DFT results

H at an interstitial site in a-InGaZnO4, N = 168 atoms, sample 2, E_F − E_CBM = 0, with respect to ½H2 by HISS (remark: a learned potential made the glass; the activation energy is too high, to judge by measurements) → lowest formation energy plus long-range migration barrier (charge +1) 0.70 eV
hydrogen interstitial defect in amorphous In-Ga-Zn oxide of metal composition In:Ga:Zn = 5:1:3, N = 168 atoms, sample 3, E_F − E_CBM = 0, with respect to ½H2 by DD-PBE0 (remark: a learned potential made the glass; the activation energy is too high, to judge by measurements) → lowest formation energy plus long-range migration barrier (charge +1) 0.33 eV